Calculated properties

Formula & Symmetry & Method & Result \\
\hline
Ta$_{2}$VCrCo$_{2}$ intermetallic & C2/m & PET-OMat-S (machine-learned potential) & arithmetic mean of the Voigt and Reuss shear moduli 80.28 GPa; Young's modulus (Voigt–Reuss–Hill average) 212.9 GPa; polycrystalline Poisson's ratio ν (Hill average) 0.326; longitudinal wave velocity of the polycrystalline aggregate 5.109 km s⁻¹; transverse elastic wave velocity in the polycrystal 2.595 km s⁻¹; elastic-constant Debye temperature T$_{D}$ 363.4 K \\
PtSSe & C2/m & r2SCAN+rVV10 & theoretical smallest direct gap 1.120 eV \\